Simulation summary

compound & system & theory & result \\
\hline
reconstructed (001) facet of bare monoclinic HfO$_2$ & recoil ejection of O from the surface, O atom 2.13 Å below the topmost atom, with 4 O-Hf bonds to the surface, 13.89 eV recoil along the outward surface normal, 1.06 nm² cell, 0 K, single trajectory & r2SCAN molecular dynamics & rise of the O (at 4.23 fs) 0.54 Å; rise of the O (at 8.79 fs) 1.07 Å; rise of the O (at 12.97 fs) 1.52 Å; rise of the O (at 18.6 fs) 2.05 Å; rise of the O (at 25.14 fs) 2.58 Å; rise of the O (at 31.26 fs) 3.01 Å \\
adsorbate-free ZnO(10-10) (wurtzite) & recoil ejection of O from the surface, O atom 0.99 Å below the topmost atom, with 4 O-Zn bonds to the surface, 8.016 eV recoil along the outward surface normal, 1.34 nm² cell, 0 K, single trajectory & r2SCAN molecular dynamics & rise of the O (at 57.2 fs) 3.54 Å; rise of the O (at 74.89 fs) 4.04 Å \\
Ru(0001), with a quarter layer of O in hcp hollows (2×2) & recoil ejection of O from the surface, single trajectory, 13.49 eV given to the O on top of the slab (3 O-Ru bonds to the surface), directed 50° off the outward normal along a random unobstructed azimuth, 1.01 nm² lateral cell, 0 K & r2SCAN molecular dynamics & rise of the O (at 6.48 fs) 0.51 Å; rise of the O (at 14.29 fs) 1.01 Å; rise of the O (at 25.42 fs) 1.51 Å; rise of the O (at 41.81 fs) 2.02 Å; rise of the O (at 60.58 fs) 2.50 Å \\
Ir(111), with a quarter layer of O in fcc hollows (2×2) & recoil ejection of O from the surface, PKA: outermost O with 3 O–Ir bonds to the surface, E$_{PKA}$ = 4.96 eV, direction: outward normal, cell: 1.02 nm², temperature: 0 K, one trajectory & r2SCAN molecular dynamics & rise of the O (at 7.31 fs) 0.53 Å; rise of the O (at 17.17 fs) 1.05 Å; rise of the O (at 32.47 fs) 1.58 Å; rise of the O (at 50.47 fs) 2.03 Å \\